DFT results

fluorinated m-HfO₂(-111) slab with F coverage of 18.3 nm⁻², one impact of a neutral 25 eV Kr atom, perpendicular incidence, target point 0.1 Å from the highest Hf, line 0.54 Å from F lying 1.8 Å above the top and 0.10 Å from Hf lying at the top, substrate at 0 K
functional: r²SCAN molecular dynamics
remark: not checked against measurements; one trajectory, not a mean
number of the slab's bonds left broken (between the atoms that remain, after relaxing): 6
number of new bonds in the slab (between the atoms that remain, after relaxing): 5